| Formula | Symmetry | Theory | Result |
|---|---|---|---|
| AgMn3H2As3O12 | #15 | r2SCAN+U shifted to the HSE06 gap | refractive index n for 589 nm light polarised at 44° to the c axis 1.84; real part of the refractive index at 589 nm with the electric field 21° off the a axis 1.85; index of refraction along b at a wavelength of 589 nm 1.87 |
| ZnSbBO5 | C2/c | r2SCAN shifted to the HSE06 gap | refractive index n for 589 nm light polarised at 14° to the c axis 1.84; real part of the refractive index at 589 nm with the electric field 41° off the a axis 1.88; index of refraction along b at a wavelength of 589 nm 1.90 |